{"formula": "CdK2H4", "sg": "I4/mmm", "xc": "SevenNet-0 (machine-learned potential)", "remark": "without LO-TO splitting", "highest Γ-point phonon frequency [cm⁻¹]": 1176}
{"formula": "Zn3Sr4Si", "sg": "Pmm2", "xc": "PET-MAD-S 1.6 (machine-learned potential)", "remark": "without LO-TO splitting", "highest Γ-point phonon frequency [cm⁻¹]": 235}